Computed values

zinc-blende MgSe (F-43m)
functional: AFQMC
cohesion energy: 3.585 eV per atom
measured: MgSe (phase not stated): cohesive energy 662 kJ/mol (heats of formation)

BaCoO3 (barium cobalt oxide) (Cmcm), (010) surface plane, 9.6-Å-thick slab
functional: GGA-PBEsol
average DOS within approximately ±0.2 eV of the Fermi level: 0.463 states/eV per atom
spin polarization P close to the Fermi level: 47.27 %

LaNi2GeN (Cmcm), (100) surface plane, 3.7-Å-thick slab
functional: HSE06
average DOS within approximately ±0.2 eV of the Fermi level: 0.358 states/eV per atom

Ba2AuCu (Amm2), (110) surface, 9.7 Å film
functional: GGA-PBEsol
average DOS within approximately ±0.2 eV of the Fermi level: 0.759 states/eV per atom

CoPd3 intermetallic (R-3m), (11-20) surface plane, 4.0-Å-thick slab
functional: GGA-PBEsol
average nearest-neighbor distance: 2.500 Å
slab thickness d between the centres of the outermost atoms: 2.647 Å
smallest interatomic separation: 2.179 Å

Ti3TaPt2Al6 intermetallic (Imm2), neutral Al-site vacancy (V(Al)) (site 2 of 6), periodic cell with 24 atoms
functional: r²SCAN
remark: doubtful: the average over energy may be far from the value at the Fermi level itself, and can even change the other way
average DOS within approximately ±0.4 eV of the Fermi level: 0.652 states/eV per atom

YRh4Ga2Al intermetallic (R-3m)
functional: r²SCAN
unit-cell edge length a: 4.334 Å
lattice parameter c: 22.17 Å

Hg6S2Se3Te (P-4m2), neutral Hg-site vacancy (V(Hg)) (site 2 of 3), relative to the pure elements, supercell of 24 atoms
functional: PET-MAD-S 1.6+D3(BJ) (machine-learned potential)
ΔEf: 0.9 eV

Nb3MoN4 (niobium molybdenum nitride) (Amm2), C dopant on a N site (C(N)) (next to 1 Mo and 5 Nb), with 12.5% carbon
functional: SOGGA
average DOS within approximately ±0.4 eV of the Fermi level: 0.156 states/eV per atom

YScPd4Sn2 intermetallic (R-3m)
functional: LDA
average DOS within approximately ±0.2 eV of the Fermi level: 0.506 states/eV per atom

TiZrO (titanium zirconium oxide) (P3m1)
functional: MACE-MPA-0 (machine-learned potential)
average volume per atom: 14 Å^3/atom

HfTaSe4 (hafnium tantalum selenide) (P-3m1), neutral Ta-site vacancy (V(Ta)), relative to the pure elements, supercell of 36 atoms
functional: LDA
remark: doubtful: it includes the strain energy of another functional's geometry
ΔEf: 3.3 eV